Calculated properties

Crystal, Space group, Case, Theory, Calculated band gap [eV], experimental value
Co1 Ni5 Pd2, C2/m, -, HSE06, 0.00, -
Ca1 Mg1 P2 Se6, R3, "nanosheet, thickness of 4 layers", vdW-DF-cx, 2.37, -
N1 Ni2 Ti6, C2/m, "(100) facet, film 5.0 angstroms in thickness", HSE06, 0.00, -
BaCuGa3, I4mm, -, HSE06, 0.00, -
As2 Pd7 Sb2 Zn1, I4/mmm, "(100) facet, film 8.0 angstroms in thickness", HSE06, 0.00, -
Mn1 Rh3 Sc2, Cmmm, "(010) facet, film 19.7 angstroms in thickness", r2SCAN, 0.00, -
Au4 Mn1 Y1, P4/mmm, "(110) facet, film 5.0 angstroms in thickness", HSE06, 0.00, -
LaGeI, P-3m1, -, SCAN+rVV10, 0.00, -
Cd3 Hg1 Se4, Amm2, -, HSE06, 0.99, -
O3 Sr1 Ti1, P2_1/m, "(010) facet, film 3.8 angstroms in thickness", HSE06, 5.11, "bulk O3 Sr1 Ti1 (perovskite, Pm-3m): band gap = 3.1 eV (indirect)"
In4PAs3, Cm, "(010) surface, 10.7 Å film", HSE06, 1.39, -
Bi1 Ge1 Pt2, Pbcm, "(010) facet, film 10.9 angstroms in thickness", HSE06, 0.00, -